PBE predicts that BiO₂TeY in I4mm, No. 107 has a conduction-band effective mass of 0.18 m_e.
LDA (VWN) gives HgMg₂O₃ in P3̄m1, No. 164 a conduction-band effective mass of 0.21 m_e.
PBEsol gives ZrO2 in P42/nmc (at 2.5 GPa) a conduction-band effective mass of 0.74 m_e.
LDA predicts that Ca₃N₄SrZn₂ in Amm2, No. 38 (+1.5% biaxial strain in the (001) plane) has a conduction-band effective mass of 0.33 m_e.
r2SCAN+rVV10 gives GaIn₃Se₄ in P3m1, No. 156 a conduction-band effective mass of 0.11 m_e.
LDA gives Sr2TiSnO6 in P4/mmm (+2.25% shear strain between [001] and [100]) (remark: doubtful) a conduction-band effective mass of 1.62 m_e.
GFN1-xTB (tight binding) gives Ge₃Si₁₁ in Imm2, No. 44 (at 6 GPa) (remark: doubtful: the gap is so narrow that the bands may be inverted) a conduction-band effective mass of 0.43 m_e.
PBEsol gives MgO₆Zn₅ in Cm, No. 8 (-2.25% biaxial strain in the (001) plane, other dimensions held) a conduction-band effective mass of 0.21 m_e.